low-density amorphous InGaZnO4 (5.24 g/cm³), O atom (bonded to 2 In and 2 Zn at 1.94 to 2.43 Å), quenched structure 7, no defects | LAK on r2SCAN geometries (remark: such values missed their lab check; a learned potential made the glass) | electric quadrupole coupling constant C_Q of the O-17 nucleus 2.10 MHz
a-GaZnO (Ga:Zn = 1:1), O atom (bonded to 2 Ga and 2 Zn at 1.85 to 2.46 Å), quenched structure 1, no defects | LAK on r2SCAN geometries (remark: such values missed their lab check; a learned potential made the glass) | electric quadrupole coupling constant C_Q of the O-17 nucleus -2.78 MHz